Computed values

HSE06 run on TlGdW2O8 (space group C2/c) finished: calculated band gap E_g = 4.33 eV
r²SCAN+U shifted to the HSE06 gap run on MgFe2O(PO4)2 (space group Pnma) finished: direct absorption edge (α = 1 μm⁻¹) = 3.36 eV, calculated absorption edge offset above E_g = 0.07 eV, direct absorption edge (α = 10 μm⁻¹) = 3.67 eV, α_direct at λ = 589 nm = 0.00 per μm, η_max of an ideal 0.5 μm thick solar cell (direct transitions only) = 1.9 %
r2SCAN run on Sc2Zr (space group R32) finished: reflectivity at 450 nm = 59 %, reflectivity at 550 nm = 55 %, reflectivity at 633 nm = 57 %, reflectivity at 650 nm = 56 %
r2SCAN run on BaPdZn6 (space group P4/mmm) finished: average Ba Bader charge = 1.19 e, average Pd Bader charge = -0.78 e, average Zn Bader charge = -0.07 e
r²SCAN+rVV10 run on CaLaNiSi (space group R3m) finished: principal component of the electric field gradient at the silicon site = 1.34 ×10²¹ V/m², EFG asymmetry (Si) = 0.00
r²SCAN+rVV10 run on Ba2LaSe3 (space group P-3m1) finished: nearest-neighbour La–Se distance = 3.09 angstrom, nearest-neighbour Ba–Se distance = 3.24 angstrom
r²SCAN+rVV10 run on C6H4BrNO2Pb (space group C2/c) finished: pressure coefficient of the band gap dE_g/dP = -76.2 meV/GPa, calculated dE_g/d ln V = 1.11 eV, calculated hydrostatic deformation potential of the lowest direct gap (dE/d ln V) = 0.92 eV, modulus of hydrostatic compression = 14.6 GPa
r2SCAN run on FeZn4 (space group I4/m) finished: modulus of elasticity in shear = 36.8 GPa, Young's modulus E = 99.2 GPa, Poisson's ratio (μ) = 0.35, theoretical density = 7.87 g/cm³, modulus of hydrostatic compression = 109 GPa, universal elastic anisotropy index = 4.5
r²SCAN+rVV10 run on Ag3Cd2Cl8 (space group C2/m) finished: m_e*[010] = 3.5 m0, electron effective mass at 7° from [101] = 22 m0
r²SCAN+rVV10 run on Ba3LaScS6 (space group R-3c) finished: hole eff. mass (ab plane) = 2.7 m0, hole effective mass along the c axis = 3.0 m0
r2SCAN run on Pd15ZnBi4 (space group P4/mmm) finished: heat of formation = -0.26 eV atom⁻¹
r2SCAN run on Y6AgGe2 (space group P-62m) finished: (ρλ)_max (worst transport axis) = 89.5 ×10⁻¹⁶ Ω m², transport spin polarization = 32 %